Calculated properties

Formula & Symmetry & Method & Remark & Result \\
\hline
trigonal CsGeSb & P3m1, #156 & MACE-MPA-0 (machine-learned potential) & - & G$_H$ 15.85 GPa; Young's modulus E in the Hill approximation 40.81 GPa; elastic constant C$_{11}$ 53.04 GPa; elastic constant C$_{12}$ 14.90 GPa; elastic constant C$_{13}$ 24.38 GPa; elastic constant C$_{33}$ 56.67 GPa \\
tetragonal intermetallic FeCoSn$_4$ & I422, #97 & HSE06 & doubtful & highest Γ-point phonon frequency of the simulation cell 185.9 cm⁻¹; mixing enthalpy with respect to I4/mcm FeSn$_2$ and I4/mcm CoSn$_2$ -81.71 meV per atom \\